transfer of one oxygen atom from HCOOH* to the surface, leaving CHOH*, on Rh(111) initially covered with 1.9 EtCp groups/nm², surface cell area 1.57 nm² by optB88-vdW//rev-vdW-DF2 (remark: the same calculation in rev-vdW-DF2 missed its lab check on clean surfaces' barriers) -> reaction barrier measured from the adsorbed reactant 0.88 eV, reverse activation barrier from the separately adsorbed products 0.61 eV
non-crystalline SiO2 with Si-CH3 groups at 4.1 per nm², one impact of a neutral 25 eV Ar atom, incidence along the normal, b = 1.28 Å to H at height 1.7 Å above the top and b = 1.40 Å to C at height 0.8 Å above the top, aimed 0.1 Å from the highest Si atom, slab at 0 K by r2SCAN meta-GGA (remark: not checked against measurements; one trajectory, not a mean; a learned potential made the glass; too near zero to tell its sign) -> net energy change of the relaxed slab plus any departed species at rest, relative to the pristine slab and the free projectile -0.02 eV